First-principles data

Formula, Space group, Case, Theory, Ionization potential [eV]
AgHF2, R-3m, "(11-20) slab, d_slab = 5.5 Å", HSE06@PBE, 7.51
Ga2Al2SiO8, C2/m, "(001) slab, d_slab = 7.4 Å", PBEsol, 6.68